Simulation summary

* CmPS3 in P21/c: r2SCAN+rVV10 computed energy gap 1.89 eV